First-principles data

* GeSiS3 (P21/c): r2SCAN+rVV10 lattice constant a 7.047 Å, length of lattice vector b 10.50 Å, unit cell dimension c 6.562 Å, density 2.819 g/cc, nearest-neighbor distance averaged over all atoms 2.179 Å, conventional unit-cell parameter β 107.2 deg
* LaAgSeTe (P21/c, no. 14), sulfur substitutional on tellurium (S_Te), 1 in 8: r2SCAN lattice constant a 6.903 Å, length of lattice vector b 7.970 Å, unit cell dimension c 7.846 Å, average nearest-neighbor distance at the 3-coordinate dopant site 2.608 Å, change in average atomic volume -0.991 %
* cubic La2O3 (Ia-3), Gd substituting for La (site 1 of 2), 1 in 16: PBEsol lattice constant a 11.24 Å, average nearest-neighbor distance at the 6-coordinate dopant site 2.340 Å, change in average atomic volume -0.887 %
* intermetallic Rh3NiZn4 (P4/mmm, no. 123), manganese substitutional on nickel (Mn_Ni), 1 in 4: r2SCAN lattice constant a 2.987 Å, unit cell dimension c 11.70 Å, average nearest-neighbor distance at the 8-coordinate dopant site 2.612 Å, change in average atomic volume 1.332 %